According to r²SCAN, Nb2MnSi3 [P63/mmc] has an absorption of a small sphere in water (400 to 700 nm) of 8.0 μm²/μm³ and an absorption of a small sphere in water (700 to 1350 nm) of 4.1 μm²/μm³.
According to r²SCAN, CaLa2Cu2Al7 [R-3m] has an absorption of a small sphere in water (400 to 700 nm) of 12 μm²/μm³ and an absorption of a small sphere in water (700 to 1350 nm) of 3.8 μm²/μm³.
At the r²SCAN level, VMoIr6 [P-6m2] shows an absorption of a small sphere in water (400 to 700 nm) of 5.5 μm²/μm³ and an absorption of a small sphere in water (700 to 1350 nm) of 2.8 μm²/μm³.
At the r²SCAN+rVV10 level, La3SbPN [P21/m] shows an absorption of a small sphere in water (400 to 700 nm) of 10 μm²/μm³ and an absorption of a small sphere in water (700 to 1350 nm) of 2.7 μm²/μm³.
At the r²SCAN level, La2Ga2Ge [C2/m] shows an absorption of a small sphere in water (400 to 700 nm) of 15 μm²/μm³ and an absorption of a small sphere in water (700 to 1350 nm) of 5.9 μm²/μm³.
At the r²SCAN level, TiNbMoIr [F-43m] shows an absorption of a small sphere in water (400 to 700 nm) of 7.2 μm²/μm³ and an absorption of a small sphere in water (700 to 1350 nm) of 2.4 μm²/μm³.
According to r²SCAN, A15 Zr3Au has an absorption of a small sphere in water (400 to 700 nm) of 15 μm²/μm³ and an absorption of a small sphere in water (700 to 1350 nm) of 3.1 μm²/μm³.
According to r²SCAN, La2CuZnO6 [R-3] has an absorption of a small sphere in water (400 to 700 nm) of 31 μm²/μm³ and an absorption of a small sphere in water (700 to 1350 nm) of 7.5 μm²/μm³.